Calculated properties

CrFeGe (space group No. 57) was studied in DFT (r2SCAN), where its density equals 7.29 g/cm³, its energy above competing phases equals 81 meV/atom, its cohesive energy equals 3.97 eV/atom and its states at Fermi level equals 0.35 per eV per atom.
Within DFT (r2SCAN), BiGaO$_3$ (space group No. 11) is found to have a density of 8.16 g/cm³, an energy above competing phases of 71 meV/atom and a cohesive energy of 4.36 eV/atom.
FeTa$_3$N$_6$ (space group No. 2) was studied in DFT (r2SCAN), where its density equals 9.16 g/cm³, its energy above competing phases equals 49 meV/atom and its cohesive energy equals 6.73 eV/atom.
Gd4O5 (space group Iba2) was studied in DFT (r2SCAN), where its density equals 7.34 g/cm³, its energy above competing phases equals 45 meV/atom and its cohesive energy equals 6.77 eV/atom.